Calculated properties

With LAK on r²SCAN geometries, we obtain for an O atom (bonded to 1 In, 1 Ga and 1 Zn; to 1 In, 2 Ga and 1 Zn without the defect; 2.34 Å from the defect) at an O vacancy (charge +2; the missing O was bonded to 1 In, 1 Ga and 1 Zn; nearest metals In at 2.2 Å, Ga at 2.4 Å, Zn at 2.7 Å, Zn at 2.8 Å and In at 3.2 Å) in am-InGaZnO4 (remark: such values missed their lab check; a learned potential made the glass) an oxygen-17 quadrupolar coupling C_Q of 5.62 MHz.